| Formula | Symmetry | System | Functional | Result |
|---|---|---|---|---|
| HfTiAg2 | Cmm2 | - | DFT (PBEsol) | N(E) within ~0.4 eV of E_F 0.571 states/eV per atom; arithmetic mean of the Voigt and Reuss shear moduli 58.30 GPa; E_VRH 152.5 GPa; ν_VRH 0.308; longitudinal wave velocity of the polycrystalline aggregate 4.493 km/s; shear sound speed (polycrystalline) 2.366 km/s |
| V2MoAu | P4/mmm | (110) surface, 6.6 Å film | PET-OMat-S (machine-learned potential) | γ_surf 2.0 J m-2 |
| Ba2SnTeS6 | #31 | - | DFT (PBEsol) | enthalpy of formation -1.0 eV atom⁻¹ |
| Ba3MgFe2O9 | #164 | V_Ba[0] defect (site 2 of 2), 30 atoms per supercell, pure elements as reference | DFT (PBEsol) | formation enthalpy 9.0 eV |